Calculated properties

* W2TiMoSe8 [Pmm2]: HSE06 hybrid DFT average DOS within approximately ±0.4 eV of the Fermi level 0.202 states/eV per atom
* Mg2Mn2S3Te [Pm]: HSEsol calculated energy gap 1.8 eV
* MnAg2AuS4 [I-42m]: MACE-MPA-0 (machine-learned potential) (remark: doubtful: it relaxed to a cell whose proportions differ from the given one's by over 8%) stiffness matrix element C44 14.25 GPa, maximum zone-centre vibrational frequency of the computational cell 344.7 1/cm, formation energy referenced to the I-42m phases of MnAg3S4 and MnAu3S4 -1.440 meV per atom, isotropic Poisson ratio (VRH) 0.413, longitudinal wave speed c_L in a polycrystal 3.644 km s⁻¹, polycrystalline transverse sound velocity 1.401 km s⁻¹
* nickel metasilicate (NiSiO3) [R-3], fixed NiGeO3 cell: BLYP net magnetization 0.4 μB per atom
* VIr2Rh [P4/mmm], +1% biaxial strain in the (110) plane: BEEF-vdW V/N 14 Å^3/atom
* PbGe7 [P-4m2]: DFT-LDA (remark: without LO-TO splitting) highest optical phonon frequency at Γ 275 1/cm
* NbMo2Ir [Ama2]: GGA-PBEsol (remark: without LO-TO splitting) highest optical phonon frequency at Γ 311 1/cm
* CdSn3TeSSe2 [Amm2]: SevenNet-0 (machine-learned potential) formation energy -0.4 eV/atom
* Mg3HgO4 [C2/m]: DD-r2SCANH calculated energy gap 3.3 eV
* Zr2PdSi2 [P4/mbm]: r2SCAN meta-GGA mass density 6.763 g/cc, average nearest-neighbor distance 2.540 Å, a 6.465 Å, unit-cell parameter c 4.053 Å, avg. NN distance at the Pd site (4 neighbors) 2.539 Å
* Au4SrAs2 [R-3m]: GGA-PBEsol minimum optical phonon frequency ω_min at the Γ point (imaginary modes negative) -42.76 1/cm
* Co3Ni2 [C2/m]: r2SCAN meta-GGA average DOS within approximately ±0.2 eV of the Fermi level 0.762 states/eV per atom, DOS spin polarization near E_F -65.61 %, largest on-site spin moment 1.968 μ_B
* Ba2Cu2Cd2S5 [C2/m], +2% uniaxial deformation along [001], cell otherwise fixed: GGA-PBEsol (remark: doubtful) orientationally averaged electronic relative permittivity ε_r,∞ 7.242, isotropically averaged refractive index n(λ → ∞) 2.691
* RbMg2BO3Br2 [R32]: r2SCAN meta-GGA calculated energy gap 5.1 eV
* B1 burnt lime, under uniaxial strain of +1.6% in the [110] direction: r2SCAN meta-GGA mass density 3.349 g/cc, average nearest-neighbor distance 2.390 Å, minimum distance from Ca to its nearest neighbors 2.390 Å, longest center-to-vertex distance in the Ca coordination polyhedron 2.412 Å, avg. transverse strain ε_T -0.344 % [experiment: unstrained CaO (lime, cubic, Fm-3m): density 3.3 g/cm³]
* Y2Au2Ga [Cmmm]: GGA-PBEsol average DOS within approximately ±0.2 eV of the Fermi level 0.600 states/eV per atom